We ran r²SCAN on TaVC2 (R-3m) and found that its modulus of rigidity is 223 GPa and its Young's modulus E is 533 GPa.
When a (012)-oriented monoclinic Ti4GeSi3 surface (#11) is calculated with PBEsol, the surface formation energy is 1.93 J/m^2.